| Formula | Symmetry | Case | Functional | Remark | Result |
|---|---|---|---|---|---|
| Pt2NiCuAl6 | P3m1 | neutral Pt self-interstitial, 30-atom cell, μ_i = μ_i(pure element) | PET-MAD-S 1.6 (machine-learned potential) | - | formation enthalpy -1.78 eV |
| (001)-oriented delta-NbNi3 surface | - | 4.5-Å-thick slab | r²SCAN | - | computed E_g 0.00 eV |
| (10-10)-oriented Hf5MoN6 surface | P-62m | 4.6-Å-thick slab | rev-vdW-DF2 | doubtful: it includes the strain energy of another functional's geometry | surface formation energy 2.87 J m-2 |
| ordered In0.75Ga0.25Sb0.5As0.5 | Amm2 | - | r²SCAN | - | enthalpy of mixing ΔH_mix from the Amm2 end members In3GaAs4 and In3GaSb4 3.168 meV per atom |